The recoil ejection of HfBr2 from the surface of m-HfO2(-111) surface, modified from bare by replacing O with 2 Br (0.8 nm⁻²) (Hf at z_top − 1.98 Å (z_top = highest atom), HfBr2 kicked as one unit along the outward normal with its shared ligands, bonded to the surface via 5 Hf-O and 3 Br-Hf, A = 1.31 nm², T = 0 K, 18.18 eV recoil, single trajectory, fragment = kicked atoms + ligands that went with them − any that came off) was studied in r2SCAN molecular dynamics, where its surface-normal kinetic energy of the escaping fragment at 16.56 fs equals 16.11 eV, its surface-normal kinetic energy of the escaping fragment at 34.43 fs equals 12.70 eV, its surface-normal kinetic energy of the escaping fragment at 55.43 fs equals 9.72 eV, its surface-normal kinetic energy of the escaping fragment at 76.43 fs equals 7.69 eV, its surface-normal kinetic energy of the escaping fragment at 103.42 fs equals 5.61 eV and its surface-normal kinetic energy of the escaping fragment at 133.42 fs equals 3.46 eV.
The recoil ejection of MoH from the surface of initially bare Mo(110), then modified (added H: 1.2 per nm²) (kick along the outward normal to the group MoH as a whole with ligands that it shared with its neighbours, which has 10 Mo-Mo and 2 H-Mo bonds to the surface and whose Mo lies 1.11 Å below the highest atom, 0.84 nm² cell at 0 K, one trajectory after a recoil of 7.852 eV, the departing fragment being the kicked atoms with any ligands that hung on them, less any that have broken away) was studied in r2SCAN molecular dynamics, where its surface-normal kinetic energy of the escaping fragment at 13.99 fs equals 6.78 eV, its surface-normal kinetic energy of the escaping fragment at 27.19 fs equals 5.69 eV, its surface-normal kinetic energy of the escaping fragment at 44.79 fs equals 4.34 eV, its surface-normal kinetic energy of the escaping fragment at 62.39 fs equals 3.26 eV, its surface-normal kinetic energy of the escaping fragment at 82.19 fs equals 2.33 eV and its surface-normal kinetic energy of the escaping fragment at 108.59 fs equals 1.42 eV.
Within r2SCAN molecular dynamics, the recoil ejection of SiI from the surface of Si(111) with one Si-H bond per outermost atom, of which 7.8 per nm² are converted to Si-I (kick along the outward normal to the group SiI as a whole, which has 3 Si-Si bonds to the surface and whose Si lies 2.45 Å below the highest atom, 1.15 nm² cell at 0 K, one trajectory after a recoil of 29.07 eV, the departing fragment being the kicked atoms with any ligands that hung on them, less any that have broken away) is found to have a surface-normal kinetic energy of the escaping fragment at 8.79 fs of 28.26 eV, a surface-normal kinetic energy of the escaping fragment at 17.8 fs of 26.36 eV, a surface-normal kinetic energy of the escaping fragment at 26.89 fs of 24.55 eV, a surface-normal kinetic energy of the escaping fragment at 36.05 fs of 23.33 eV, a surface-normal kinetic energy of the escaping fragment at 45.33 fs of 22.57 eV and a surface-normal kinetic energy of the escaping fragment at 54.75 fs of 21.85 eV.
Within r2SCAN molecular dynamics, the recoil ejection of F from the surface of (101) surface of α-cristobalite SiO2 bearing 4.9 single silanols per nm², with 4.9 HF per nm² added (kick along the outward normal to the F atom, which has no covalent bonds to the surface and lies 1.97 Å below the highest atom, 1.63 nm² cell at 0 K, one trajectory after a recoil of 3.608 eV, the departing fragment being the kicked atoms with any ligands that hung on them, less any that have broken away) (remark: may be off, as the trajectory didn't conserve energy well) is found to have a surface-normal kinetic energy of the escaping fragment at 98.86 fs of 0.90 eV, a surface-normal kinetic energy of the escaping fragment at 115.78 fs of 0.78 eV, a surface-normal kinetic energy of the escaping fragment at 133.27 fs of 0.86 eV, a surface-normal kinetic energy of the escaping fragment at 151.78 fs of 0.73 eV and a surface-normal kinetic energy of the escaping fragment at 172.07 fs of 0.59 eV.
The recoil ejection of ZrF from the surface of fluorinated m-ZrO2(-111) slab with F coverage of 18.0 nm⁻² (collective outward surface-normal recoil of 17.5 eV on ZrF with its co-shared ligands, 3 Zr-O, 3 Zr-F and 1 F-Zr substrate bonds, Zr 2.30 Å below the highest atom, 1.33 nm² cell, 0 K, one trajectory, ejecta = kicked atoms and ligands that came along, less those that separated) was studied in r2SCAN molecular dynamics (remark: may be off, as the trajectory didn't conserve energy well), where its surface-normal kinetic energy of the escaping fragment at 94.34 fs equals 2.26 eV, its surface-normal kinetic energy of the escaping fragment at 121.93 fs equals 1.77 eV, its surface-normal kinetic energy of the escaping fragment at 156.41 fs equals 0.68 eV, its surface-normal kinetic energy of the escaping fragment at 216.1 fs equals 0.22 eV, its surface-normal kinetic energy of the escaping fragment at 278.72 fs equals 0.44 eV and its surface-normal kinetic energy of the escaping fragment at 326.72 fs equals 0.83 eV.
The recoil ejection of GaBr from the surface of a-InGaZnO4 with OH (reconstructed), OH → Br at 5.2 nm⁻² (kick along the outward normal to the group GaBr as a whole with ligands that it shared with its neighbours, which has 4 Ga-O and 1 Br-In bonds to the surface and whose Ga lies 2.33 Å below the highest atom, 1.16 nm² cell at 0 K, one trajectory after a recoil of 16.91 eV, the departing fragment being the kicked atoms with any ligands that hung on them, less any that have broken away) was studied in r2SCAN molecular dynamics (remark: a learned potential made the glass), where its surface-normal kinetic energy of the escaping fragment at 98.8 fs equals 4.80 eV, its surface-normal kinetic energy of the escaping fragment at 119.8 fs equals 4.01 eV, its surface-normal kinetic energy of the escaping fragment at 143.8 fs equals 2.90 eV, its surface-normal kinetic energy of the escaping fragment at 170.14 fs equals 2.37 eV, its surface-normal kinetic energy of the escaping fragment at 206.33 fs equals 1.04 eV and its surface-normal kinetic energy of the escaping fragment at 258.88 fs equals 0.62 eV.